DFT results

Ni$_2$MoSi$_2$ [I4/mmm]
functional: hybrid DFT (HSE06)
calculated band gap E$_g$: 0.00 eV

As2S3 [P-1]
functional: HSE06+D3
first-shell As bond distance (max.): 2.264 angstrom

Cu$_3$Ni$_2$Co$_2$ [Imm2]
functional: HISS
DOS within ~0.2 eV of E$_F$: 0.284 states/eV per atom
DOS spin polarization near E$_F$: -25.34 %
largest atomic spin magnetic moment: 2.292 Bohr magnetons

Nb$_2$V$_2$CN [P3m1]
functional: vdW-DF-C09
remark: doubtful: it includes the strain energy of another functional's geometry
enthalpy of formation: -0.83 eV/atom

D03 AlFe$_3$, -0.75% [110] uniaxial strain
functional: MEAM (force field)
energy difference ΔE with respect to the unstrained lattice: 0.456 meV/atom
uniaxial stress σ (positive in tension): -1.625 GPa

AlNaSiTe$_4$ [I-4]
functional: vdW-DF-C09
reciprocal of the direction-averaged inverse hole effective mass: 1.001 m0
Voigt–Reuss–Hill shear modulus: 9.39 GPa
Young's modulus (Voigt–Reuss–Hill average): 23.59 GPa
elastic constant C$_{11}$: 36.56 GPa
elastic constant C$_{12}$: 7.26 GPa

C$_{16}$H$_4$F$_6$P$_2$S$_2$ [P-1]
functional: r²SCAN+D3(BJ)
unit-cell parameter b: 6.109 angstrom
length of lattice vector c: 16.10 angstrom
volumetric mass density: 1.964 g/cm^3
average distance from each atom to its closest neighbor: 1.338 angstrom

Ti2Si2MoC5 [P3m1], P3m1 order with 12% unlike pairs
functional: DFT (PBEsol)
calculated band gap E$_g$: 0.00 eV

AlV$_2$ [I4/mmm]
functional: DFT (LDA)
DOS within ~0.2 eV of E$_F$: 0.930 states/eV per atom
average Fermi velocity: 2.765 10⁵ m/s

beta-As$_2$Te$_3$, under uniaxial strain of +2.4% in the [0001] direction, other dimensions fixed
functional: DFT (LDA)
energy difference ΔE with respect to the unstrained lattice: 2.916 meV/atom
uniaxial stress σ (positive in tension): 1.353 GPa

FeCa$_3$N$_3$ [Cmcm]
functional: DFT (r2SCAN)
remark: doubtful: it includes the strain energy of another functional's geometry
enthalpy of formation: -0.93 eV/atom

V$_2$HfN [Cmc2$_1$]
functional: MACE-MPA-0 (machine-learned potential)
B$_0$: 180 GPa

Fe$_2$N [P-3m1]
functional: hybrid DFT (HSE06)
magnetic moment: 2.16 μ_B/atom
measured: Fe2N (ζ, Pbcn): saturation moment per atom 0.033 μB

CuCoTi [I4mm]
functional: RPA@PBEsol
remark: doubtful: it includes the strain energy of another functional's geometry
enthalpy of formation: -0.18 eV/atom

B4N2PAs [Cm]
functional: hybrid DFT (HSE06)
DOS within ~0.2 eV of E$_F$: 0.109 states/eV per atom

Cs4Au2PSb [Amm2]
functional: TPSS
reciprocal of the direction-averaged inverse hole effective mass: 1.068 m0